Simulation summary

RuNiPt4 (Amm2)
functional: PBEsol
magnetization M: 0.2 μ_B/atom

Co1 Fe3 Ni1 Pd1 (Pm)
functional: PBEsol
magnetization M: 1.7 μ_B/atom

Hf1 Se4 V1 (P-3m1), SL with (m, n) = (2, 2)
functional: r2SCAN+D3(BJ)
magnetization M: 0.2 μ_B/atom

Cd2 Ni3 Pd3 (P-6m2), SL with (m, n) = (1, 1)
functional: r2SCAN
magnetization M: 0.3 μ_B/atom